First-principles data

At the HSE06-D3(BJ)//r2SCAN+rVV10 level, the reaction Cl* + H* → HCl(g) (recombinative desorption) at two top atoms that surface each other across a trough (Si-Cl and Si-H) on H/Si(110) surface, H-covered everywhere but the reaction site (lateral cell area of 1.25 nm²) (remark: r2SCAN+rVV10 missed its lab check on barriers) shows an energy barrier of 2.96 eV, an activation energy of the reverse reaction starting from the adsorbed products of 0.10 eV and an overall barrier height, largest energy difference between any state and a later, higher one, counting desorption of 3.13 eV.